Computed values

- SrCuO2 (space group Cmcm), -3% biaxial strain in the (010) plane: PBEsol energy relative to the unstrained cell 13.56 meV/atom, mean in-plane stress, positive in tension -5.327 GPa
- tetragonal Rb$_2$Ca$_2$SbBi (space group P4mm, #99), +1.5% uniaxial strain along [100]: LDA energy relative to the unstrained cell 0.837 meV/atom, uniaxial stress, positive in tension 0.500 GPa
- fergusonite LuNbO4 (space group C2/c), +1% biaxial strain in the (001) plane: PET-MAD-S 1.6 (machine-learned potential) energy relative to the unstrained cell 1.657 meV/atom, mean in-plane stress, positive in tension 2.166 GPa
- orthorhombic SnPb$_2$S$_3$ (space group Immm, #71), +1% biaxial strain in the (010) plane: BLYP energy relative to the unstrained cell 1.935 meV/atom, mean in-plane stress, positive in tension 1.105 GPa
- orthorhombic Pb$_3$Ge$_5$ (space group Amm2, #38), +2.25% biaxial strain in the (010) plane: PET-OMat-S (machine-learned potential) (remark: doubtful: it relaxed to a cell whose proportions differ from the given one's by over 8%) energy relative to the unstrained cell 3.541 meV/atom, mean in-plane stress, positive in tension 0.838 GPa
- Al3GaP2As2 (space group Amm2), -1.6% uniaxial strain along [100]: PET-OMAD-S (machine-learned potential) energy relative to the unstrained cell 1.888 meV/atom, uniaxial stress, positive in tension -1.764 GPa
- Rh5Ni (space group P4/mmm), +2% uniaxial strain along [001]: MACE-MPA-0 (machine-learned potential) energy relative to the unstrained cell 3.989 meV/atom, uniaxial stress, positive in tension 4.682 GPa
- orthorhombic GeSiC (space group Imm2, #44), +1.5% uniaxial strain along [100]: GFN1-xTB (tight binding) energy relative to the unstrained cell 1.885 meV/atom, uniaxial stress, positive in tension 2.827 GPa
- hexagonal VLiTe$_2$ (space group P6$_3$/mmc, #194), +1% biaxial strain in the (0001) plane: r²SCAN energy relative to the unstrained cell 1.584 meV/atom, mean in-plane stress, positive in tension 1.162 GPa
- Pb3CdS2Se2 (space group R3m), -3% uniaxial strain along [11-20]: r²SCAN energy relative to the unstrained cell 4.237 meV/atom, uniaxial stress, positive in tension -1.748 GPa
- monoclinic Au$_2$MgF$_8$ (space group C2/m, #12), -4.5% biaxial strain in the (001) plane, other dimensions held: r²SCAN+D3(BJ) energy relative to the unstrained cell 31.25 meV/atom, mean in-plane stress, positive in tension -9.430 GPa
- orthorhombic Cu$_3$SrO$_4$ (space group Cmmm, #65), -0.5% uniaxial strain along [010]: MACE-MPA-0 (machine-learned potential) energy relative to the unstrained cell 0.242 meV/atom, uniaxial stress, positive in tension -1.122 GPa
- orthorhombic HgBaSe$_2$ (space group Amm2, #38), +1% uniaxial strain along [100]: r²SCAN energy relative to the unstrained cell 0.500 meV/atom, uniaxial stress, positive in tension 0.504 GPa
- CuAu-type InCuS$_2$, +1.5% biaxial strain in the (110) plane: LDA energy relative to the unstrained cell 2.085 meV/atom, mean in-plane stress, positive in tension 1.113 GPa
- hawleyite (CdS), +2% uniaxial strain along [001]: r²SCAN+D3(BJ) energy relative to the unstrained cell 0.746 meV/atom, uniaxial stress, positive in tension 0.540 GPa
- NaMg2AlS4 (space group I-42m), +2.4% biaxial strain in the (100) plane: r²SCAN energy relative to the unstrained cell 5.016 meV/atom, mean in-plane stress, positive in tension 1.439 GPa
- MgZnO2 (space group R3m), +2.4% biaxial strain in the (10-10) plane: MS-B86bl energy relative to the unstrained cell 8.800 meV/atom, mean in-plane stress, positive in tension 4.343 GPa
- monoclinic Gd$_2$Si$_2$O$_7$ (space group C2/m, #12), -0.75% biaxial strain in the (100) plane: MACE-MPA-0 (machine-learned potential) energy relative to the unstrained cell 0.897 meV/atom, mean in-plane stress, positive in tension -1.386 GPa
- SbNTe (space group P21/c), +2% biaxial strain in the (001) plane: rVV10 energy relative to the unstrained cell 0.573 meV/atom, mean in-plane stress, positive in tension 0.170 GPa
- Rh2O3(II)-type In$_2$O$_3$, +4.5% biaxial strain in the (001) plane: PBEsol energy relative to the unstrained cell 40.74 meV/atom, mean in-plane stress, positive in tension 11.10 GPa
- Ti4RuPd (space group P4/mmm), -3% biaxial strain in the (001) plane, other dimensions held: MS-PBEl energy relative to the unstrained cell 39.03 meV/atom, mean in-plane stress, positive in tension -12.86 GPa
- α-GeTe (space group R3m), +3.6% shear strain between [11-20] and [1-100]: AM05 energy relative to the unstrained cell 4.431 meV/atom, shear stress 1.479 GPa
- monoclinic ordered In$_{0.5}$Ga$_{0.5}$As (space group Cm, #8), +1.5% biaxial strain in the (001) plane: LDA energy relative to the unstrained cell 3.809 meV/atom, mean in-plane stress, positive in tension 1.597 GPa
- rhombohedral Y$_2$CBr$_2$ (space group R$\bar{3}$m, #166), +2.4% shear strain between [11-20] and [0001]: PET-MAD-S 1.6+D3(BJ) (machine-learned potential) energy relative to the unstrained cell 0.384 meV/atom, shear stress 0.220 GPa